Calculated properties

Calculations on the second intermediate in the aqueous cleavage of the Si-O bond of Si(C2H5)(OH)2-OSiH3 (a cluster model of a low-k film or a silane's monolayer) by HF (3 further explicit waters, etchant at 1 mol/L, associative path; at this point: adduct) with ωB97M-V/SMD//B3LYP-D4 yield a Si-O Wiberg bond order (bond to the leaving group) of 0.31, an intrinsic atomic orbital charge on the central Si of 1.83 e, an intrinsic atomic orbital charge on the leaving O of -0.85 e and a Si-F Wiberg bond order (new bond) of 0.52.